Simulation summary

Formula  Symmetry  System  Method  Remark  Result
biaxially strained (−1.5%) clean Ge(001)-(2×1)  -  reaction PH3(g) → PH2* + H* (dissociative adsorption) at the two atoms of one dimer (bare Ge and bare Ge), surface supercell of 2.48 nm²  HSE06-D3(BJ)//r²SCAN+rVV10  not checked against measurements  E_ads before reaction (negative = bound) -1.15 eV; reaction energy relative to the separated reactants -1.61 eV
the gas-phase dissociation FeCpH → FeH + Cp  -  -  B2GP-PLYP-D3(BJ)//ωB97X-D3(BJ)  not checked against measurements; spin-contaminated  bond dissociation energy D_0 3.98 eV
O_i in a-In-Zn-O (In:Zn = 1:5)  -  Fermi level at the conduction band edge, relative to ½O2  HISS  a learned potential made the glass; not checked against measurements, and a related check on crystals missed  SD of E_form over sites (charge state 0) 0.23 eV; SD of E_form over sites (charge state -2) 0.53 eV
stepped silicon (001)-(2×1) surface, nonrebonded SB edge structure, all other surface sites capped by H  -  reaction Cl* + H* → HCl(g) (recombinative desorption) at two neighbouring atoms of a step's edge (Si-Cl and Si-H), surface supercell of 4.73 nm²  rev-vdW-DF2//r²SCAN+rVV10  not checked against measurements; its electronic state is in doubt  reaction energy to the separated products 3.07 eV
fragmentation of surface-bound Al(N(CH3)2)(CH3) into Al(CH3) and N(CH3)2 adsorbates on the aluminum-terminated (110) facet of Al3Ta  -  -  harmonic transition-state theory on r²SCAN+rVV10//rev-vdW-DF2  the same calculation in rev-vdW-DF2 missed its lab check on barriers  200 °C forward rate constant, log10(k/s⁻¹) 2.4; 300 °C forward rate constant, log10(k/s⁻¹) 4.3; 400 °C forward rate constant, log10(k/s⁻¹) 5.6; log10 of the backward rate constant in site⁻¹ s⁻¹ at 300 °C and unit coverages 8.9
a-InGaZnO4 at a low density of 5.53 g/cm³  -  Zn atom (bonded to 5 O; 3.47 Å from the defect) at interstitial H (charge -1; as H on metal; nearest metals Zn at 1.6 Å, Zn at 1.7 Å, In at 2.3 Å, Ga at 3.3 Å and Zn at 3.5 Å)  HSE06 on r²SCAN geometries  such values missed their lab check; a learned potential made the glass; usually not the lowest form at this charge  C_Q(⁶⁷Zn) -28.3 MHz
Mo(110) surface with a 1/2 ML (2×1) oxygen overlayer in threefold sites  -  Hf atom (bonded to 4 F, and to 2 O of the surface) of intact adsorbed HfF4, adsorbed at a surface density of 0.89 × 10¹⁴ per cm²  PBEsol ΔSCF on r²SCAN+rVV10 geometries  its lab check passed, but had no case like this; its calibration, in a metal, may not carry over; less sure for a transition metal in a compound  binding energy Eb of the hafnium 4f7/2 level with respect to the Fermi energy after calibration to one experimental line 16.71 eV
rhombohedral YOF  R-3m  Ru on Y's site  r2SCAN  -  minimum Ru–O interatomic distance in charge state +3 1.77 Å; off-center displacement of Ru (charge state +3) 0.27 Å; minimum Ru–O interatomic distance in charge state +2 1.79 Å; off-center displacement of Ru (charge state +2) 0.27 Å; minimum Ru–O interatomic distance in charge state +1 1.90 Å; off-center displacement of Ru (charge state +1) 0.24 Å
symmetric Σ17 (223) [1-10] tilt grain boundary in face-centered cubic rhodium  -  -  RPBE  not checked against measurements  work of separation, W_sep 3.01 J/m2
D011 Al3Ni  -  (001) single crystal, in-plane transport perpendicular to [100], fully diffuse surface scattering (p = 0)  r²SCAN + a Boltzmann size-effect model  not checked against measurements; its bulk resistivity comes from a calculation that missed its lab check  thin-film resistivity at 295 K and 5 nm thickness 25.7 micro-ohm cm; thin-film resistivity at 295 K and 10 nm thickness 18.8 micro-ohm cm; thin-film resistivity at 295 K and 20 nm thickness 15.2 micro-ohm cm
a-SiO2 slab with 4.1 surface OH per nm²  -  reaction Hthd → thd* + H* (by O-H scission, opening one of the surface's Si-O bonds; Hthd = 2,2,6,6-tetramethyl-3,5-heptanedione (enol)), A = 1.45 nm², P = 10 Pa  transition-state theory on HSE06-D3(BJ)//r²SCAN+rVV10  r2SCAN+rVV10 missed its lab check on sticking probabilities; one patch of a glass that a learned potential made; the slab has a lower form; with estimated vibrations  log10 of the first-order rate constant for reaction of the adsorbed species, in s⁻¹, at 250 °C -1.8
aqueous [BiCl4(H2O)2]⁻  -  octahedral, singlet  B3LYP-D4/C-PCM with no outer waters  -  max. harmonic vib. freq. 3824 cm^-1
the gas-phase dissociative ionization e⁻ + AsOCl2 → AsCl2⁺ + O + 2 e⁻  -  -  ωB97M-V//ωB97X-D3(BJ)  not checked against measurements  0 K thermochemical threshold energy 11.80 eV
the aqueous cleavage of the Ge-H bond of Ge(GeH3)(OH)2-H (a cluster model of germanium) by F⁻  -  3 further explicit waters, etchant at 1 mol/L, associative path  B3LYP-D4/C-PCM  this method missed its lab check; ωB97M-V's barriers for Ge and SiGe are far above those from measured etch rates  Gibbs energy change at 25 °C on going from the structure at the foot of the ωB97M-V barrier to the one at its top 148.3 kJ mol⁻¹
hydroxylated m-ZrO2(-111) slab carrying 4.5 bridging OH per nm²  -  bis(ethylcyclopentadienyl)ruthenium adsorbed on a full inhibitor layer of butanal (bound by butanal + H* → C4H9O*; 3.0 per nm²), supercell area of 1.33 nm²  optB88-vdW//r²SCAN+rVV10  not checked against measurements  energy change on adsorption of the intact molecule (negative if bound) -0.89 eV
amorphous mixed oxide of indium, gallium and zinc in the atomic proportions 5:1:6  -  In atom (neighbours O at 2.05, 2.12, 2.17, 2.17 and 2.20 Å; nearest metal Zn at 2.96 Å; 2.46 Å from the defect) at an O vacancy (charge +2; the missing O was bonded to 3 In; nearest metals In at 2.3 Å, In at 2.5 Å, In at 3.0 Å, In at 3.2 Å and In at 3.3 Å)  LAK on r²SCAN geometries  such values missed their lab check, which had only other elements; a learned potential made the glass; includes a lasting rearrangement of the glass; the sign means little, as η is near 1  ¹¹⁵In nuclear quadrupole coupling constant (C_Q) 301 MHz; quadrupolar asymmetry parameter ηQ 0.91
Si0.5Ge0.5(100)-(2×1), with one H on each dimer atom  -  reaction Si-H* + Ge2H6 → Si-GeH2(GeH3)* + H2, 1.22 nm² cell  optB88-vdW//r²SCAN+rVV10  r2SCAN+rVV10 missed its lab check on barriers; one random arrangement of the alloy  ΔE‡ (from the adsorbed state) 1.98 eV; transition-state energy referenced to the reactants at infinite separation 1.52 eV
a shorted capacitor of tetragonal (P4mm) BaTiO3 (001) between Ag(001) electrodes  -  17 cation planes thick, ending in TiO2, fcc Ag strained to fit the film, abrupt single-domain model  r²SCAN+rVV10  not checked against measurements; sensitive to the k-mesh; sensitive to spin; carriers spilled into the film in r2SCAN+rVV10, so barriers and fields reflect a pinned band edge, not the interface  electric displacement field at the center of the film 20.2 μC/cm²
gallium(III) phosphide  F-43m  coherent twin interface on the (111) plane, rotation twin  HSE06 on r²SCAN geometries  not checked against measurements  planar fault energy 17.5 mJ/m²
amorphous In-Ga-Zn oxide (In:Ga:Zn = 1:4:1)  -  48 Ga atoms, defect-free, quenched sample 2  r2SCAN  not checked against measurements; a learned potential made the glass  std dev of initial-state ΔBE(Ga 1s) over atomic sites 0.27 eV; most negative Ga 1s core-level binding-energy shift from the average (initial-state approximation) -0.65 eV; most positive initial-state Ga 1s chemical shift from the average binding energy of these gallium atoms 0.55 eV
amorphous In2O3  -  In atom (bonded to 5 O; to 6 O without the defect; 3.91 Å from the defect) at interstitial H (charge -1; as a hydroxyl; nearest metals In at 2.6 Å, In at 2.7 Å, In at 2.8 Å, In at 2.9 Å and In at 2.9 Å)  r2SCAN  such values missed their lab check, which had only other elements; a learned potential made the glass; it may ionize in a larger cell; metals trap two of the electrons, and in HSE06 such forms are almost never as stable as charge +1; includes a lasting rearrangement of the glass  ¹¹⁵In nuclear quadrupole coupling constant (C_Q) 146 MHz; quadrupolar asymmetry parameter ηQ 0.23
individual Zr atom on substrate-free graphene with an isolated C monovacancy  -  at the transition state for crossing the sheet  r²SCAN+rVV10  -  out-of-plane distance from the center plane of the sheet 0.37 Å; net Bader charge of Zr 2.02 e; m_Hirshfeld(Zr) 0.00 μ_B; net magnetic moment (spin) 0 μ_B; nearest-neighbor Zr–C distance 1.95 Å; deformation energy, E_def, of the 2D sheet 4.93 eV
the aqueous reaction HF + Si(OH)3(NHSi(OH)3) → Si(OH)3(NH2) + SiF(OH)3  -  undissociated molecules at 1 mol/L in pure water, no explicit solvent  DLPNO-CCSD(T)/CBS//B3LYP-D4 plus ωB97M-V/SMD solvation  checked against only a few measurements; the continuum hydrates HF too weakly  free energy of reaction ΔGr (T = 25 °C) -75.3 kJ mol⁻¹
OH* → H* + O* on Ir(211)  -  -  rev-vdW-DF2  -  transition-state O–H bond length for the bond being broken 1.39 Å; rigid-slab imaginary frequency at the first-order saddle point, given as a positive number 1332 cm^-1; q_ads(TS), net Bader charge -0.57 e; zero-point energy contribution to the forward activation barrier -0.19 eV